Simulation summary

Crystal & Space group & System & Theory & Remark & Result \\
\hline
a C dangling bond (backed by three Si) near the interface of SiO2 on the polar faces of 4H-SiC & - & 0.9 Å into the 4H-SiC from interface 2, the C face, (000-1), of 4H-SiC against SiO2 & HSE06 & one site in one model; shallow levels aren't counted & favoured charge state with the Fermi energy at the 4H-SiC VBM 0.00 e; thermodynamically stable charge state with the Fermi level at the 4H-SiC CBM -1 e \\
amorphous Al2O3 with 7.2 OH per nm² & - & reaction HfCpCl3 → Hf(C5H5)Cl2* + Cl* (with one of the surface's OH pulled off it and onto the Hf in the product's settled form; HfCpCl3 = trichloro(cyclopentadienyl)hafnium), 1.11 nm² cell, gas at 10 Pa & transition-state theory on r2SCAN+rVV10 & this method missed its lab check on sticking probabilities; includes a surface proton's move; one patch of a glass that a learned potential made; other bonds change too; the saddle may be that of another motion; the slab has a lower form & log10(ν / s⁻¹) of the reaction out of the adsorbed state at 250 °C 11.9; common logarithm of the forward reaction rate coefficient (per second, from the adsorbed state) at 250 °C 3.0 \\
TiH(NH) on the N/Ti-terminated (100) surface of TiN & - & - & RPBE//rev-vdW-DF2 & the same calculation in rev-vdW-DF2 missed its lab check & E$_f$ [reference phases: Ti(s), NH$_3$(g), H$_2$(g)] 0.40 eV \\
Ru & P6$_3$/mmc & atomic carbon adsorbed on the (0001) surface, hcp-hollow adsorption of C at the close-packed B ledge (triangular riser), binding to 1 Ru at its foot and 2 in the terrace, line density 1/(8.1 Å), unreconstructed (01-19) vicinal face, terraces of mean width 10.5 Å bounded alternately by A and B ledges & PBEsol & converged only to about 0.04 eV & work function minus that of the bare surface 0.03 eV \\
In-Ga-Zn oxide (amorphous, 1:3:2 metal atomic ratio) & - & O atom (bonded to 1 In and 2 Ga; 3.95 Å from the defect) at interstitial H (charge -1; as H on metal; nearest metals Zn at 1.7 Å, Zn at 1.7 Å, Zn at 2.4 Å, Zn at 3.1 Å and In at 3.1 Å) & LAK on r2SCAN geometries & such values missed their lab check; a learned potential made the glass; usually not the lowest form at this charge & ¹⁷O quadrupolar coupling constant C_Q 4.88 MHz \\
InP (F-43m) with Mg on 6.25% of the In sites (1.2×10²¹ cm⁻³) & - & periodic array of neutral dopants, at the undoped r2SCAN+rVV10 lattice, no spin-orbit coupling & r2SCAN & the same calculation in HSE06 missed its lab check & calculated shift in bandgap energy from the undoped to the doped crystal (host-like band edges) 0.116 eV \\
gas-phase dissociative ionization e⁻ + c-C3F6 → C3F5⁺ (SMILES F[C]1C(F)(F)C1(F)F) (rearranged) + F + 2 e⁻ & - & parent molecule: hexafluorocyclopropane & ωB97M-V//ωB97X-D3(BJ) & - & 0 K thermochemical threshold energy 11.53 eV \\
gaseous Ru(C2H4)(CO) & - & name: carbonyl(ethylene)ruthenium & binary-encounter-Bethe (BEB) theory on Hartree-Fock orbitals with an ωB97M-V threshold & not checked against measurements; Hartree-Fock's electronic state may differ from DFT's; a ground state's spin is unsure & Maxwellian-averaged ionization rate coefficient at an electron temperature of 2 eV 1e-15 m³/s; Maxwellian-averaged ionization rate coefficient at an electron temperature of 3 eV 5.6e-15 m³/s; Maxwellian-averaged ionization rate coefficient at an electron temperature of 5 eV 2.7e-14 m³/s; Maxwellian-averaged ionization rate coefficient at an electron temperature of 10 eV 1.2e-13 m³/s \\
V_O defect in amorphous In-Ga-Zn oxide, In/Ga/Zn = 1/1/4 & - & O site with 1 Ga + 3 Zn neighbours, averaged over 3 sites & HSE06 & a learned potential made the glass; not checked against measurements & lowest single-step vacancy migration energy, charge state +2 0.78 eV \\
W(110) with 5.3 Cl per nm² on its terrace & - & etch step *WCl5 + *Cl → WCl6(g) (the W is an adatom, and takes Cl from the terrace), 1.13 nm² cell & RPBE//r2SCAN+rVV10 & not checked against measurements & reaction energy including product desorption 2.65 eV; ΔE$_{rxn}$ (to adsorbed products) 2.04 eV; desorption energy (E$_{des}$) of the gas-phase product 0.61 eV; reaction energy to the most stable adsorbed product state found 1.19 eV; desorption energy of the gaseous product from its lowest adsorbed form found 1.45 eV \\
Ga-Zn-O in the amorphous phase (Ga:Zn at. ratio 1:5) & - & O atom (neighbours Zn at 1.94 Å (which has 4 O), Zn at 1.97 Å (3 O), Zn at 2.04 Å (4 O), Zn at 2.06 Å (4 O); 3.19 Å from the defect) at an O vacancy holding one H (charge 0; as H on metal; the missing O was bonded to 4 Zn; nearest metals Zn at 1.9 Å, Zn at 1.9 Å, Zn at 1.9 Å, Zn at 2.7 Å and Zn at 2.9 Å) & LAK on r2SCAN geometries & a learned potential made the glass; it may ionize in a larger cell; this form is never the stable one in HSE06 & s-projected atomic spin population (PAW sphere) 0.005 electrons; spin-up minus spin-down p occupancy of the atom's PAW sphere 0.044 electrons \\
rock-salt MgO with 12 Be for Mg in 16 formula units & - & lowest arrangement found, stress-free, space group I4132 & r2SCAN+rVV10 & not checked against measurements; the rock-salt cell is probably only metastable; the structure is a saddle, not a minimum & Mg effective coordination number 6; largest magnesium shift from the ideal position 0.00 Å; largest oxygen shift from the ideal position 0.15 Å \\